We ran PET-OMat-S (machine-learned potential) on Ta3GeSi5 (space group C2) and found that its volume is 15 Å³ per atom.
We ran LDA on a magnesium dopant on a gallium site in GaBP₂ (space group P3m1) (1 out of 9) (remark: doubtful: it includes the strain energy of another functional's geometry) and found that its substitution energy is 0.8 eV.
We ran PBE0@PBE on SiGe(001) surface (space group C2/m) (slab thickness 13.4 Å, H-passivated) and found that its calculated smallest direct gap is 2.463 eV.
When KRb₃Bi₈ (space group P4̄m2) is calculated with PBE, the volume is 39 Å³ per atom.
We ran vdW-DF on a sheet of SnPtS2Se2 (space group P2/m) (1 layer) and found that its ionization energy is 6.2 eV.
When a neutral P-on-In antisite (site 5 of 5) in In5P3Sb2 (space group Cm) (30-atom cell, from the pure elements) is calculated with PBEsol, the formation energy is 2.2 eV.
We ran r2SCAN on Al₂O₃(112̄0) surface (space group R3m) (t_film = 9.1 Å) and found that its mean distance to the nearest neighbour is 1.794 Å, its distance between the film's outermost nuclei is 8.617 Å and its shortest distance between two atoms is 1.697 Å.
We ran PBE+D3(BJ) on a two-dimensional crystal of InGaSe₂ (remark: doubtful) and found that its electron affinity is 4.1 eV.
When a gallium dopant on a silicon site (next to 4 C) in Si₂CGe (space group P3m1) (with 6.25% gallium) is calculated with PBE (remark: doubtful), the density of states within about 0.4 eV of the Fermi level is 0.115 states/eV per atom.
We ran PBE on a neutral tungsten vacancy (site 1 of 2) in W₃MoSi₈ (space group Cmmm) (supercell of 36 atoms) and found that its density of states within about 0.4 eV of the Fermi level is 0.135 states/eV per atom.
When a neutral aluminum-on-nickel antisite in NiAg₂Al₃ (space group P4/mmm) (supercell of 24 atoms) is calculated with LAK, the density of states within about 0.4 eV of the Fermi level is 0.326 states/eV per atom.
We ran BLYP on BaCoFeAs₂(100) surface (space group I4̄m2) (t_film = 5.8 Å) (remark: doubtful) and found that its work function is 2.7 eV.